Simulation summary

When a Ga atom (bonded to 4 O; 3.65 Å from the defect) at an O vacancy holding one H (charge -1; as H on metal; the missing O was bonded to 2 In and 1 Ga; nearest metals In at 1.9 Å, In at 2.5 Å, Ga at 3.1 Å, Ga at 3.7 Å and Ga at 3.8 Å) in glassy InGaZnO4 is calculated with HSE06 on r2SCAN geometries (remark: such values missed their lab check; a learned potential made the glass; it may ionize in a larger cell; metals trap two of the electrons, and in HSE06 such forms are almost never as stable as charge +1), the ⁷¹Ga NMR quadrupolar coupling parameter C_Q is -15.3 MHz.